r2SCAN meta-GGA gives C₄Nb₃Ti (space group Pm3̄m) a N(E) within ~0.4 eV of EF of 0.317 states/eV per atom.
GGA-PBEsol gives AgCuGe₂ (space group P3̄m1) (with the lattice vectors of AgCuSn₂) an in-plane ρλ product of 9.529 10⁻¹⁶ Ω m² and a c-axis resistivity–mean free path product of 17.74 10⁻¹⁶ Ω m².